Calculated properties

r2SCAN predicts that Rh7CuGe8 in Pm has a shear modulus μ of 72 GPa and a Young's modulus of elasticity of 188 GPa. r²SCAN+rVV10 gives Hf$_{4}$In$_{2}$C$_{3}$ in P$\bar{3}$m1, trigonal a formation energy from the elements of -0.8 eV atom⁻¹.